DFT results

compound	space group	system	method	remark	initial-state Be 1s binding-energy shift from the perfect crystal (mean over 3 atoms 1.7 Å from the defect's centre) [eV]	initial-state Be 1s binding-energy shift from the perfect crystal (mean over 3 atoms 2.3 Å from the defect's centre) [eV]	initial-state Be 1s binding-energy shift from the perfect crystal (mean over 2 atoms 3.2 Å from the defect's centre) [eV]
wurtzite BeO	#186	H_i-H_i associate, charge state 0	r²SCAN	such values missed their lab check, which had only other elements	0.61	0.21	-0.13